Within r²SCAN-D4//ωB97X-D3(BJ), the gas-phase dissociative electron attachment e⁻ + SiCl3(OSiH3) → SiCl2(OSiH3) + Cl⁻ (remark: not checked against measurements) is found to have a 0 K thermochemical threshold energy of 1.11 eV. Within PBE0-D3(BJ)//ωB97X-D3(BJ), the gas-phase DEA channel SiH(NH2) + e⁻ → SiH + NH2⁻ (remark: not checked against measurements) is found to have a 0 K thermochemical threshold energy of 3.86 eV. Within r²SCAN-D4//ωB97X-D3(BJ), gas-phase dissociative electron capture by Pd(allyl) producing allyl⁻ and a free Pd atom (remark: not checked against measurements) is found to have a 0 K thermochemical threshold energy of 1.64 eV. Within CCSD(T)//ωB97X-D3(BJ), the gas-phase ion-pair dissociation e⁻ + SnF3Cl → SnF2Cl⁺ + F⁻ + e⁻ (remark: not checked against measurements) is found to have a 0 K thermochemical threshold energy of 10.85 eV. the gas-phase dissociative electron attachment e⁻ + SeMe(vinyl) → Se(vinyl)⁻ + CH3 was studied in r²SCAN-D4//ωB97X-D3(BJ) (remark: not checked against measurements), where its 0 K thermochemical threshold energy equals 0.37 eV. Within r²SCAN-D4//ωB97X-D3(BJ), the gas-phase dissociative ionization e⁻ + MeCpH → C5H5⁺ (SMILES [C]1=CC=CC1) + CH3 + 2 e⁻ (parent molecule: 1-methylcyclopentadiene) (remark: a ground state's spin is unsure) is found to have a 0 K thermochemical threshold energy of 12.66 eV. the gas-phase dissociative ionization e⁻ + ZrCl4(thf) → ZrCl4⁺ + THF + 2 e⁻ (thf: tetrahydrofuran) was studied in B2GP-PLYP-D3(BJ)//ωB97X-D3(BJ) (remark: not checked against measurements), where its 0 K thermochemical threshold energy equals 12.33 eV. H⁺ fragment ion production via e⁻ + C2H → C2 + H⁺ + 2e⁻ in the gas phase (parent molecule: ethynyl radical) was studied in B2GP-PLYP-D3(BJ)//ωB97X-D3(BJ) (remark: not checked against measurements), where its 0 K thermochemical threshold energy equals 18.43 eV. the gas-phase dissociative electron attachment e⁻ + GeCl2(NMe2)2 → GeCl(NMe2)2 + Cl⁻ was studied in r²SCAN-D4//ωB97X-D3(BJ) (remark: not checked against measurements), where its 0 K thermochemical threshold energy equals 0.34 eV. dissociative electron ionisation of an isolated C3H6 molecule into C2H3⁺, neutral CH3 and 2 outgoing electrons (parent molecule: propene) was studied in CCSD(T)//ωB97X-D3(BJ), where its 0 K thermochemical threshold energy equals 12.89 eV. Within B2GP-PLYP-D3(BJ)//ωB97X-D3(BJ), the gas-phase dissociative electron attachment e⁻ + GeHMeCl2 → GeMeCl2⁻ + H (remark: not checked against measurements) is found to have a 0 K thermochemical threshold energy of 0.51 eV. Within PBE0-D3(BJ)//ωB97X-D3(BJ), the gas-phase DEA reaction C2H4 + e⁻ → C2H3⁻ + H (parent molecule: ethylene) (remark: not checked against measurements) is found to have a 0 K thermochemical threshold energy of 4.03 eV. Within PBE0-D3(BJ)//ωB97X-D3(BJ), the gas-phase dissociative ionization e⁻ + GePhCl3 → GePhCl2 + Cl⁺ + 2 e⁻ (remark: not checked against measurements) is found to have a 0 K thermochemical threshold energy of 16.88 eV. Within B2GP-PLYP-D3(BJ)//ωB97X-D3(BJ), the gas-phase dipolar dissociation e⁻ + Si(SiH3)Cl2 → SiCl2⁻ + SiH3⁺ + e⁻ (remark: not checked against measurements) is found to have a 0 K thermochemical threshold energy of 8.43 eV. Within CCSD(T)//ωB97X-D3(BJ), the gas-phase dissociative electron attachment e⁻ + HfCpF → HfCp + F⁻ (remark: not checked against measurements; spin-contaminated) is found to have a 0 K thermochemical threshold energy of 3.45 eV. the gas-phase ion-pair formation e⁻ + GaMe2(SH) → GaMe(SH)⁺ + CH3⁻ + e⁻ was studied in PBE0-D3(BJ)//ωB97X-D3(BJ) (remark: not checked against measurements), where its 0 K thermochemical threshold energy equals 9.78 eV.